Calculations on Cu2OS (P21/m, No. 11) with PBEsol yield a D(E) averaged from about 0.4 eV below to about 0.4 eV above E_F of 0.506 states/eV per atom. With PBEsol, we obtain for HfZrRuN3 (P21/m, No. 11) (at the lattice parameters of HfZrNbN3) (remark: doubtful) a D(E) averaged from about 0.4 eV below to about 0.4 eV above E_F of 0.372 states/eV per atom.